Q: What does r2SCAN+rVV10 give for P4/nmm LaSF(001) on Fm-3m SnTe(100)?
A: The work of separation is 0.366 J m⁻², the smallest cross-interface atomic separation is 3.02 angstrom and the interfacial dipole is 0.307 eV.

Task: estimate the r2SCAN+rVV10 result for orthorhombic CaSO4 (001) with a cubic AlP (110) overlayer.
Answer: work of separation 0.233 J m⁻², smallest cross-interface atomic separation 1.95 angstrom and interfacial dipole 1.32 eV

Q: What does r2SCAN+rVV10 with HSE06 band edges give for an orthorhombic PtO2 (100)/tetragonal BaTiO3 (110) junction?
A: The VBO (film − the substrate) is 0.909 eV and the CBO (film − the substrate) is -0.262 eV.

Q: What does r2SCAN+rVV10 give for fcc Au (111) with a hexagonal V2AlC (0001) overlayer?
A: The work of separation is 4.46 J m⁻², the smallest cross-interface atomic separation is 2.75 angstrom and the Φ(film) − Φ(substrate) is -0.396 eV.

Q: What does DFT-r2SCAN give for Cd2SeTe (110) covered by PtGa2?
A: The interface energy is 0.880 J m⁻².

Q: What does r2SCAN+rVV10 give for cubic CaTe (100) with a hexagonal Mo2GaC (10-10) overlayer?
A: The smallest cross-interface atomic separation is 2.84 angstrom and the interfacial dipole is 0.613 eV.

Task: estimate the r2SCAN+rVV10 with HSE06 band edges result for a tetragonal MgF2 (110)/hexagonal CdS (10-10) junction.
Answer: VBO (film − the substrate) -4.11 eV and CBO (film − the substrate) 3.33 eV

Q: What does r2SCAN+rVV10 give for trigonal PtS2 (0001) with a hexagonal C (0001) overlayer (remark: this method failed a lab check: work of separation)?
A: The work of separation is 0.375 J m⁻².

Task: estimate the r2SCAN+rVV10 result for tetragonal AuI (001) with a fcc Cu (110) overlayer, fit 2.
Answer: smallest cross-interface atomic separation 2.65 angstrom and interfacial dipole 0.332 eV

Task: estimate the r2SCAN+rVV10 with HSE06 band edges result for orthorhombic CuSbS2 (100) covered by cubic Yb (100) (remark: this method failed a lab check: a barrier's change between two metals on one substrate).
Answer: n-type Schottky barrier 0.667 eV and p-type Schottky barrier 0.973 eV

Q: What does r2SCAN+rVV10 give for I41/amd Sn(101) on P63/mmc Ti(0001)?
A: The work of separation is 2.87 J m⁻², the smallest cross-interface atomic separation is 2.76 angstrom and the Φ(film) − Φ(substrate) is -0.605 eV.

Q: What does r2SCAN+rVV10 give for cubic SrO (100) with an α-GaGeTe (0001) overlayer?
A: The work of separation is 0.313 J m⁻², the smallest cross-interface atomic separation is 3.53 angstrom and the interfacial dipole is 0.387 eV.

Q: What does HSE06 with r2SCAN's spin-orbit shift give for a BN/MgAl2S4 van der Waals heterostructure?
A: The calculated energy gap of the bottom layer is 3.02 eV and the calculated energy gap of the top layer is 5.65 eV.

Task: estimate the r2SCAN+rVV10 with HSE06 band edges result for an orthorhombic Sr2Ta2O7 (010)/cubic ZnAl2O4 (110) junction.
Answer: VBO (film − the substrate) -0.920 eV and CBO (film − the substrate) -2.60 eV

Q: What does a dielectric-dependent hybrid + spin-orbit coupling give for the YIn0.75Sc0.25O3/BaTiO3 interface, pseudomorphic on YIn0.75Sc0.25O3(001)?
A: The VBO (first layer − the second layer) is -0.323 eV, the calculated energy gap of the first layer is 5.45 eV and the calculated energy gap of the second layer is 3.19 eV.

Q: What does r2SCAN+rVV10 give for Im-3m V(110) on Cm AlGa3N4(010) [wurtzite (11-20)], fit 2?
A: The smallest cross-interface atomic separation is 1.87 angstrom and the interfacial dipole is 0.951 eV.

Task: estimate the r2SCAN+rVV10 with HSE06 band edges result for a perovskite YScO3 (001)/cubic Ge (110) junction.
Answer: VBO (film − the substrate) -3.37 eV and CBO (film − the substrate) 2.27 eV

Q: What does r2SCAN+rVV10 with HSE06 band edges give for Fm-3m AgCl(110) on I-42d CuGaSe2(110)?
A: The VBO (film − the substrate) is -1.20 eV and the CBO (film − the substrate) is -0.200 eV.

Task: estimate the r2SCAN with HSE06 band edges result for Si (001) covered by HfB2 (remark: this method failed a lab check: a barrier's change between two nitrides or other such compounds on Si or Ge).
Answer: n-type Schottky barrier 0.432 eV and p-type Schottky barrier 0.687 eV

Q: What does r2SCAN+rVV10 give for monoclinic LuTaO4 (11-1) with a tetragonal ZrO2 (101) overlayer?
A: The work of separation is 2.47 J m⁻², the smallest cross-interface atomic separation is 1.97 angstrom and the interfacial dipole is 0.183 eV.

Q: What does r2SCAN+rVV10 give for rhombohedral PtTe (0001) with an orthorhombic YGe3 (010) overlayer, fit 2?
A: The work of separation is 1.56 J m⁻², the smallest cross-interface atomic separation is 2.96 angstrom and the Φ(film) − Φ(substrate) is -2.20 eV.

Q: What does r2SCAN+rVV10 with HSE06 band edges give for Pm-3m ScAl3(100) on I41/amd Mg2NF(001) (remark: this method failed a lab check: a barrier's change between two metals on one substrate)?
A: The n-type Schottky barrier is 1.12 eV and the p-type Schottky barrier is 2.56 eV.

Task: estimate the r2SCAN with hybrid band edges result for the interface between a-Hf0.8Zr0.2O2 and 4H-SiC (remark: a learned potential made the glass; this method failed a lab check: barrier for electrons).
Answer: CBO (insulator minus the semiconductor) 0.917 eV

Task: estimate the r2SCAN+rVV10 result for eulytite-type Bi4Ge3O12 (100) with an orthorhombic GeS (001) overlayer.
Answer: work of separation 0.757 J m⁻², smallest cross-interface atomic separation 1.84 angstrom and interfacial dipole -0.399 eV

Task: estimate the r2SCAN+rVV10 with HSE06 band edges result for orthorhombic NaAlF4 (010) covered by tetragonal VNi3 (001) (remark: this method failed a lab check: a barrier's change between two metals on one substrate).
Answer: n-type Schottky barrier 2.20 eV and p-type Schottky barrier 7.09 eV

Task: estimate the r2SCAN+rVV10 with HSE06 band edges result for an orthorhombic Na2PtO2 (010)/trigonal Si3N4 (10-10) junction, fit 2.
Answer: VBO (film − the substrate) 0.186 eV and CBO (film − the substrate) -2.77 eV

Task: estimate the r2SCAN+rVV10 with HSE06 band edges result for Pnma Ca2SiO4(100) on P63mc ZnO(10-10).
Answer: VBO (film − the substrate) -0.445 eV and CBO (film − the substrate) 2.96 eV

Q: What does r2SCAN+rVV10 give for PbFCl-type NdSF (001) with a fcc Ag (100) overlayer (remark: this method failed a lab check: work of separation)?
A: The work of separation is 0.870 J m⁻².

Task: estimate the DFT-r2SCAN result for Ge (110) covered by Cr3Si.
Answer: interface energy 1.71 J m⁻²

Task: estimate the a dielectric-dependent hybrid + spin-orbit coupling result for β-Al0.25Ga1.75O3/β-In0.25Ga1.75O3 on β-Al0.5In0.25Ga1.25O3(−201).
Answer: CBO (second layer − the first layer) -0.177 eV, calculated energy gap of the first layer 5.14 eV and calculated energy gap of the second layer 4.84 eV

Q: What does r2SCAN+rVV10 give for hexagonal Mg (0001) with a tetragonal FePd (101) overlayer?
A: The work of separation is 2.52 J m⁻², the smallest cross-interface atomic separation is 2.49 angstrom and the Φ(film) − Φ(substrate) is 0.761 eV.

Task: estimate the r2SCAN+rVV10 with HSE06 band edges result for hexagonal CuAlO2 (10-10) covered by fcc Cu (100) (remark: this method failed a lab check: a barrier's change between two metals on one substrate).
Answer: n-type Schottky barrier 1.26 eV and p-type Schottky barrier 2.24 eV